Calculated properties

crystal  system  theory  remark  result
Mo self-diffusion along the Σ5 (210)[001] symmetric tilt grain boundary in bcc Mo  -  RPBE  the same calculation in r2SCAN missed its lab check; may depend on the cell's width  energy of formation of a Mo self-interstitial 1.95 eV
amorphous InGaZnO4 of low density (5.24 g/cm³)  96 O atoms, defect-free, quenched sample 6  HSE06 on r2SCAN geometries  such values missed their lab check; a learned potential made the glass  ¹⁷O C_Q magnitude averaged over all sites 4.13 MHz; mean oxygen-17 quadrupolar coupling magnitude C_Q for the 61 atoms with 3 metal nearest neighbours 4.92 MHz; mean oxygen-17 quadrupolar coupling magnitude C_Q for the 35 atoms with 4 metal nearest neighbours 2.77 MHz